DFT results

With PBEsol, we obtain for CeCu₂La₃O₈ (Amm2, no. 38) a D_calc of 7.075 g cm⁻³, an average nearest-neighbor distance of 2.168 Å, a unit-cell parameter a of 5.606 Å, a unit-cell parameter b of 5.608 Å, a c lattice constant of 12.12 Å and a mean La–neighbor distance (4 nearest neighbors) of 2.390 Å.